Computed values

| compound | space group | case | functional | work of adhesion to MgO(001) by r2SCAN+rVV10 [J/m²] |
|---|---|---|---|---|
| Sc3Hf5N8 | R-3m | - | r2SCAN+rVV10 | 0.72 |
| indium bismuth antimonide (In4Bi3Sb) | #215 | partner: MgO(001), face: (1 1 0) | r2SCAN+rVV10 | 0.25 |